compound  symmetry  case  functional  remark  result
clean Mo(110) surface  -  bis(ethylbenzene)molybdenum adsorbed on a full inhibitor layer of (dimethylamino)trimethylsilane (bound by SiMe3(NMe2) → SiC5H14N* + ½ H2; 2.0 per nm²), less one molecule per cell,, surface cell area 1.54 nm²  transition-state theory on r²SCAN+rVV10  not checked against measurements; a structure isn't fully relaxed; with estimated vibrations  Arrhenius activation energy of molecular desorption (250 °C) 3.45 eV; log10 of the prefactor of molecular desorption in s⁻¹ (250 °C) 19.1; log10 of the rate constant of molecular desorption in s⁻¹ (150 °C) -22.1; log10 of the rate constant of molecular desorption in s⁻¹ (250 °C) -14.2; log10 of the rate constant of molecular desorption in s⁻¹ (350 °C) -8.9
gaseous ReF3⁺  -  quartet, cation of: rhenium trifluoride  ωB97X-D3(BJ)  -  Hirshfeld charge on the Re atom 1.18 e; Hirshfeld charge on each F atom -0.06 e; Hirshfeld spin population on the Re atom 2.63; Hirshfeld spin population on each F atom 0.12
β-Si₃N₄(0001) functionalized with NH₂ at 6.0/nm² and NH at 6.0/nm²  -  band of the antisymmetric N-C stretch of CH3 bonded to N (mixed with the skeletal bend at Si bonded to C and three N; 2 modes per cell) at the reacting site after the step N-H* + SiMe2(NMe2)2 → N-SiMe(NMe2)2* + CH4, 1.5 nm² surface cell  PBEsol  the product may have lower forms  mean length of the stretching bonds 1.444 Å
sp²-bonded a-BN with one extra Cu atom  -  in charge state -1, EF = (E_VBM + E_CBM)/2, averaged over the most favourable site per cell  DD-PBE0 on r²SCAN geometries  not checked against measurements; the glass is a bond-switching model; the glass settled further in some cells  solution energy (against a free Cu atom) -1.45 eV
dehydrated a-SiO₂ (1.4 free OH nm⁻², strained and exposed Si)  -  reaction [C6H6N]* + Ru(tmm)(CO)3 → [C6H6N]Ru(tmm)(CO)2* + CO (Ru(tmm)(CO)3 = tricarbonyl(trimethylenemethane)ruthenium) at a full inhibitor layer of aniline (bound by aniline → C6H6N* + H*; 1.4 per nm²), lateral cell area 1.45 nm², under 10 Pa of gas  transition-state theory on ωB97M-V//r²SCAN+rVV10  not checked against measurements; an unconfirmed saddle; one patch of a glass that a learned potential made; the slab has a lower form; with estimated vibrations  log10 of the rate constant of the reaction from the adsorbed state in s⁻¹ (250 °C) -3.5
first transition state in the aqueous cleavage of the Si-Si bond of Si(OH)3-SiH3 (a cluster model of silicon) by HF2⁻  -  4 further explicit waters, etchant at 1 mol/L, associative path; at this point: Si-F forms  ωB97M-V/SMD//B3LYP-D4  -  Si-Si Wiberg bond order (bond to the leaving group) 0.90; intrinsic atomic orbital charge on the central Si 1.51 e; intrinsic atomic orbital charge on the leaving Si 0.32 e; Si-F Wiberg bond order (forming bond) 0.23
N_O in amorphous Ga-Zn oxide (Ga:Zn = 1:5)  -  at the oxygen site with four zinc nearest neighbours at 1.89, 1.94, 1.96 and 2.19 Å prior to defect formation  r2SCAN  a learned potential made the glass; not checked against measurements, and a related check on crystals missed; the RPA puts such levels lower in energy; one site in one model  transition level below conduction band (+1/-1) 0.64 eV
CaAg₂Ge₂  I4/mmm  r2SCAN lattice parameters and atomic positions  PBEsol  -  mean Fermi velocity 9.09 ×10⁵ m/s
a-Ga₂O₃  -  O atom (bonded to 3 Ga; 2.95 Å from the defect) at an O vacancy holding two H (charge +2; as one H on metal and a hydroxyl; the missing O was bonded to 3 Ga; nearest metals Ga at 1.8 Å, Ga at 1.8 Å, Ga at 2.6 Å, Ga at 3.1 Å and Ga at 3.5 Å)  r2SCAN  such values missed their lab check; a learned potential made the glass  quadrupole coupling C_Q of ¹⁷O 4.93 MHz; field-gradient asymmetry η 0.68
Σ31 (7-32)[11-2] symmetric tilt grain boundary in diamond-cubic Si  -  -  r2SCAN  not checked against measurements; may depend on the cell's size  work of separation 2.47 J/m²
Ru(acac)3 adsorbed on Al-terminated RuAl(100)  -  acac: acetylacetonate  detailed balance with unit sticking on r²SCAN+rVV10//rev-vdW-DF2  the same calculation in rev-vdW-DF2 missed its lab check on binding energies  log10 of the desorption rate constant in s⁻¹ (200 °C) -14.5; log10 of the desorption rate constant in s⁻¹ (300 °C) -8.2; log10 of the desorption rate constant in s⁻¹ (400 °C) -3.7
TiN(111) surface with 1 ML of NH at the lattice positions of the next N layer  -  Mo(CO)6 adsorbed, surface cell area 0.93 nm²  rev-vdW-DF2//r²SCAN+rVV10  not checked against measurements  molecular adsorption energy (negative if bound) -0.36 eV
GaN (0001) face bearing H₂O on one in four first-layer Ga atoms and OH on all the others, once it has adsorbed 5.7 HCl/nm²  -  removal of one surface atom as NH3(g), 1.05 nm² supercell  RPBE//r²SCAN+rVV10  not checked against measurements; a rebuilt layer, which a real surface needn't reach; an upper bound; the polar slab has an unscreened field; the starting surface has a lower form  removal energy (at the easiest site found, with any ligands taken from the surface) 0.47 eV
the gas-phase dissociation SnH2Cl2⁻ → SnH2Cl + Cl⁻  -  -  ωB97M-V//ωB97X-D3(BJ)  not checked against measurements  dissociation energy at 0 K 1.70 eV
Si-Ge bond breaking by F⁻(aq) in SiGe modeled as a SiH₃-GeH₃ cluster  -  1 M etchant, 3 more waters treated explicitly, associative channel  ωB97M-V/SMD//B3LYP-D4  this method missed its lab check; no saddle was found, so a constrained structure stands in for it  Gibbs energy of the third transition state relative to the separated reactants (Si-O forms, 25 °C) 61.5 kJ/mol
an adatom of Bi on free-standing monolayer 1T-SnS2  -  -  r²SCAN+rVV10  a shallow level, mostly set by the cell's size; depends on the cell's size; such values missed their lab check  transition level above valence band (+1/0) 1.53 eV; transition level below conduction band (+1/0) 0.42 eV; transition level relative to the vacuum level (+1/0) -5.58 eV
carbon dangling bond with three silicon back bonds near the interface between SiO₂ and the polar surfaces of 4H-SiC  -  4H-SiC(0001̄) C-face/SiO₂, interface no. 2, 0.9 Å on the semiconductor side  r2SCAN  one site in one model; shallow levels aren't counted  stable charge with the Fermi level at the VBM of 4H-SiC 0.00 e; stable charge with the Fermi level at the CBM of 4H-SiC -1 e
amorphous WO₃ with 4.1 OH/nm² (model of the native oxide on W)  -  reaction O-H* + SiMe3(NMe2) → O-SiMe3* + HNMe2 (SiMe3(NMe2) = (dimethylamino)trimethylsilane), surface cell area 1.46 nm²  r²SCAN+rVV10  not checked against measurements; one patch of a glass that a learned potential made  reaction energy (from the separated reactants to the adsorbed products) -0.84 eV; reaction energy (from the separated reactants to the separated products) -0.72 eV; desorption energy of the gaseous product 0.13 eV
wolfram  Im3̄m  free-standing (110) slab, 0.22 nm thick,, 1-atomic-layer slab, [001] transport direction, 300 K  r2SCAN  not checked against measurements  ballistic conductance per width 9.44 G₀/nm; ballistic conductance per cross-sectional area 3.26 ×10¹⁵ S/m²; ratio to the bulk's ballistic conductance per area 3.72; ratio to the bulk's conductivity (at the same constant relaxation time) 3.13
aqueous-phase ligand substitution [GaCl₂(H₂O)₄]⁺ + Cl⁻ → [GaCl₃(H₂O)] + 3 H₂O  -  -  ωB97M-V/SMD//B3LYP-D4 with no outer waters  this method missed its lab check; the method's mean absolute error on like measurements is 8.1 log units  log10 of the binding constant at 25 °C 10.3; standard Gibbs energy of reaction at 25 °C -58.8 kJ/mol
Li₂AgSn  F4̄3m  r2SCAN lattice parameters and atomic positions  r²SCAN+SOC + Boltzmann transport with a constant mean free path  the same calculation in r2SCAN missed its lab check  ordinary weak-field Hall coefficient at 295 K (negative if electron-like) 2.49 ×10⁻¹⁰ m³/C
AlCl₃ on unterminated Ge(111)-(2×2) adatom/rest-atom surface  -  undissociated, 0.60 molecules/nm²  HSE06-D3//r²SCAN+rVV10  the same calculation in r2SCAN+rVV10 missed its lab check  adsorption energy (against half a free Al2Cl6 molecule) -1.17 eV
interstitial O at the asymmetric 53° GB in hexagonal close-packed Ru with boundary planes (12 -10 -2 3)/(-4 -6 10 13)  -  stability rank 118 (of 161 sites, from the most stable down) by ML interatomic potential, 0.77 solute atoms per nm² of area  r2SCAN  not checked against measurements  segregation energy from its most stable site in bulk Ru (negative if bound) -0.37 eV
bare NiAl(110)  -  Cl atom (bonded to Al, and to Al of the surface; one of 2 alike) of intact adsorbed AlCl3, coverage 1.08 per nm²  RPBE ΔSCF on r²SCAN+rVV10 geometries  its lab check passed, but had no case like this  core-level Cl 2p3/2 binding energy (from the Fermi level, calibrated to one measured line) 198.92 eV